DFT results

Compound  Space group  Case  Theory  Result
sanmartinite (ZnWO4)  -  Ta incorporated on the W sublattice (Ta_W), 1 out of 4  PBE  net spin magnetic moment per cell 0.977 Bohr magnetons; largest on-site spin moment 0.108 Bohr magnetons
beta-FeB  Pnma, no. 62  Co incorporated on the Fe sublattice (Co_Fe), x_Co = 12.5%  r2SCAN  density of electronic states g(E) within roughly 0.4 eV on either side of the Fermi level 0.596 states/eV per atom; spin polarization around the Fermi energy -34.31 %; net spin magnetic moment per cell 13.5 Bohr magnetons; largest on-site spin moment 2.018 Bohr magnetons